{"formula": "tetragonal GaInAg2Te4(001) surface", "sg": "I-4", "case": "terminated by a half-occupied layer of Te over AgIn, from the bulk band edges", "xc": "r2SCAN+rVV10", "ionisation energy [eV]": 4.71}